Si3Ge (P-4m2) with V on 6.25% of the Ge sites (7.5×10²⁰ cm⁻³), ordered alloy, periodic array of neutral dopants, at the undoped r2SCAN lattice, no spin-orbit coupling | HSE06 on r2SCAN geometries (remark: not checked against measurements) | doping-induced energy shift of the lowest VBM sublevel, majority spin: -0.242 eV | spectral weight carried by the lowest level split from the top of the valence band, for majority spin: 79 % | doping-induced valence-band-edge shift ΔEv for the second-lowest split component (majority spin): 1.319 eV | majority-spin spectral weight of the second-lowest level of the split valence band edge: 11 %
3C-SiC (F-43m) with Pb on 6.25% of the C sites (3.0×10²¹ cm⁻³), periodic array of neutral dopants, at the undoped r2SCAN lattice, no spin-orbit coupling | LAK on r2SCAN geometries (remark: not checked against measurements; the doped cell is a semimetal; the valence band edge is ill-defined) | doping-induced shift of the lowest VBM-derived level: -0.613 eV | spectral weight w of the lowest-lying state split from the VB edge: 61 % | doping-induced shift of the second-lowest sublevel of the split valence band edge: 1.487 eV | spectral weight carried by the second-lowest component of the split valence band maximum: 31 %
ZnSe (F-43m) with Na on 1.56% of the Zn sites (3.4×10²⁰ cm⁻³), periodic array of neutral dopants, at the undoped r2SCAN lattice, no spin-orbit coupling | LAK on r2SCAN geometries (remark: not checked against measurements) | doping-induced shift of the lowest VBM-derived level: -0.265 eV | spectral weight w of the lowest-lying state split from the VB edge: 8 % | doping-induced shift of the second-lowest sublevel of the split valence band edge: 0.054 eV | spectral weight carried by the second-lowest component of the split valence band maximum: 90 %
3C-SiC (space group F-43m) doped with 1.5×10²¹ cm⁻³ Mg occupying 3.12% of the C sites, neutral dopants in a periodic supercell, lattice constants fixed at the undoped r2SCAN values, 3m site symmetry, without SOC | TASK on r2SCAN geometries (remark: not checked against measurements; another form is close in energy, and other methods may prefer it) | doping-induced shift of the lowest VBM-derived level: -0.189 eV | spectral weight w of the lowest-lying state split from the VB edge: 78 % | doping-induced shift of the second-lowest sublevel of the split valence band edge: 1.556 eV | spectral weight carried by the second-lowest component of the split valence band maximum: 10 %
Sb-doped ZnTe (F-43m, 6.25% of Te sites substituted, 1.1×10²¹ cm⁻³), periodic impurity array (q = 0), undoped r2SCAN+rVV10 latt. params., w/o SOC | LAK on r2SCAN geometries (remark: not checked against measurements) | doping-induced shift of the lowest VBM-derived level: -0.556 eV | spectral weight w of the lowest-lying state split from the VB edge: 13 % | doping-induced shift of the second-lowest sublevel of the split valence band edge: 0.254 eV | spectral weight carried by the second-lowest component of the split valence band maximum: 86 %
BP (F-43m) with O on 6.25% of the P sites (2.7×10²¹ cm⁻³), periodic array of neutral dopants, at the undoped r2SCAN lattice, site symmetry 3m, no spin-orbit coupling | TASK on r2SCAN geometries (remark: not checked against measurements; the valence band edge is ill-defined) | doping-induced energy shift of the lowest VBM sublevel, majority spin: -0.507 eV | spectral weight carried by the lowest level split from the top of the valence band, for majority spin: 13 % | doping-induced valence-band-edge shift ΔEv for the second-lowest split component (majority spin): -0.298 eV | majority-spin spectral weight of the second-lowest level of the split valence band edge: 58 % | shift on doping of the third-lowest level into which the valence band edge splits, majority spin: 0.391 eV | percentage spectral weight of the third-lowest split VBM level, majority-spin channel: 15 %
InP (F-43m) with Cl on 3.12% of the P sites (6.1×10²⁰ cm⁻³), periodic array of neutral dopants, at the undoped r2SCAN+rVV10 lattice, site symmetry m, no spin-orbit coupling | LAK on r2SCAN geometries (remark: not checked against measurements; the host is distorted throughout the cell) | doping-induced shift of the lowest VBM-derived level: -0.203 eV | spectral weight w of the lowest-lying state split from the VB edge: 14 % | doping-induced shift of the second-lowest sublevel of the split valence band edge: -0.081 eV | spectral weight carried by the second-lowest component of the split valence band maximum: 60 % | ΔEVB of the third-lowest split valence band edge level on doping: 0.211 eV | percentage spectral weight of the third-lowest split VBM level: 17 %
substitutionally Si-doped Zn₂SnO₄ (P₄₁₂₂) (12.5% of Sn sites, 1.5×10²¹ cm⁻³), periodically doped with neutral impurities, r2SCAN cell parameters from before doping, excluding SOC | HSE06 on r2SCAN geometries (remark: not checked against measurements) | doping-induced shift of the lowest VBM-derived level: 0.016 eV | spectral weight w of the lowest-lying state split from the VB edge: 76 % | doping-induced shift of the second-lowest sublevel of the split valence band edge: 0.176 eV | spectral weight carried by the second-lowest component of the split valence band maximum: 18 %
InGaZnO₄ (space group R3m) doped with 3.1×10²¹ cm⁻³ I on 6.25% of the O sites, layered crystal, Ga and Zn never sharing a layer, neutral dopant supercell, site bonded to 1 Ga and 3 Zn, cell not relaxed after doping (undoped r2SCAN lattice), no spin-orbit | HSE06 on r2SCAN geometries (remark: not checked against measurements; the structure may be peculiar to so small a cell; its carriers are neither clearly free nor bound; the valence band edge is ill-defined) | doping-induced shift of the lowest VBM-derived level: -0.403 eV | spectral weight w of the lowest-lying state split from the VB edge: 19 % | doping-induced shift of the second-lowest sublevel of the split valence band edge: 0.367 eV | spectral weight carried by the second-lowest component of the split valence band maximum: 30 %
substitutionally W-doped Zn₂SnO₄ (P₄₁₂₂) (25% of Sn sites, 3.1×10²¹ cm⁻³), periodically doped with neutral impurities, r2SCAN cell parameters from before doping, excluding SOC | HSE06 on r2SCAN geometries (remark: not checked against measurements) | doping-induced energy shift of the lowest VBM sublevel, majority spin: -0.121 eV | spectral weight carried by the lowest level split from the top of the valence band, for majority spin: 27 % | doping-induced valence-band-edge shift ΔEv for the second-lowest split component (majority spin): 0.011 eV | majority-spin spectral weight of the second-lowest level of the split valence band edge: 68 %
Mn-doped InP (F-43m, 6.1×10²⁰ cm⁻³, 3.12% of In sites substituted), periodic array of neutral dopants, undoped r2SCAN+rVV10 lattice, site symmetry -43m, no SOC | TASK on r2SCAN geometries (remark: not checked against measurements) | doping-induced energy shift of the lowest VBM sublevel, majority spin: -0.537 eV | spectral weight carried by the lowest level split from the top of the valence band, for majority spin: 13 % | doping-induced valence-band-edge shift ΔEv for the second-lowest split component (majority spin): 0.220 eV | majority-spin spectral weight of the second-lowest level of the split valence band edge: 85 %
wz-CdS (P6_3mc) with 1.39% Ga substitution on the Cd sublattice, 2.8×10²⁰ cm⁻³, periodic impurity array (q = 0), undoped r2SCAN+rVV10 latt. params., w/o SOC | LAK on r2SCAN geometries (remark: not checked against measurements) | doping-induced shift of the lowest VBM-derived level: -0.254 eV | spectral weight w of the lowest-lying state split from the VB edge: 9 % | doping-induced shift of the second-lowest sublevel of the split valence band edge: 0.000 eV | spectral weight carried by the second-lowest component of the split valence band maximum: 88 %
2H-MoTe₂ (space group P63/mmc) doped with 1.6×10²¹ cm⁻³ oxygen occupying 6.25% of the tellurium sites, bulk layered structure, periodically repeated neutral impurities, r2SCAN+rVV10 lattice of the pure host, spin-orbit coupling not included | r2SCAN on r2SCAN+rVV10 geometries (remark: not checked against measurements) | doping-induced shift of the lowest VBM-derived level: -0.436 eV | spectral weight w of the lowest-lying state split from the VB edge: 28 % | doping-induced shift of the second-lowest sublevel of the split valence band edge: 0.331 eV | spectral weight carried by the second-lowest component of the split valence band maximum: 61 %
Sb-substituted cubic SrTiO₃ (Pm-3m) ([Sb] = 6.2×10²⁰ cm⁻³, 3.7% of Ti sites), periodically doped with neutral impurities, r2SCAN cell parameters from before doping, excluding SOC | r²SCAN (remark: not checked against measurements; forms that distort the whole host were lower) | doping-induced shift of the lowest VBM-derived level: -0.163 eV | spectral weight w of the lowest-lying state split from the VB edge: 13 % | doping-induced shift of the second-lowest sublevel of the split valence band edge: -0.029 eV | spectral weight carried by the second-lowest component of the split valence band maximum: 86 %
cubic SiC (3C, F-43m) doped with 7.6×10²⁰ cm⁻³ Tl (1.56% of the Si sites), periodically doped with neutral impurities, r2SCAN cell parameters from before doping, excluding SOC | r²SCAN (remark: not checked against measurements; its carriers are neither clearly free nor bound; the valence band edge is ill-defined) | doping-induced energy shift of the lowest VBM sublevel, majority spin: -0.184 eV | spectral weight carried by the lowest level split from the top of the valence band, for majority spin: 50 % | doping-induced valence-band-edge shift ΔEv for the second-lowest split component (majority spin): 0.191 eV | majority-spin spectral weight of the second-lowest level of the split valence band edge: 47 %